First-principles data

Crystal  Symmetry  Theory  Volume per atom [A^3/atom]
Ba3Pt2In  No. 14  r2SCAN meta-GGA  35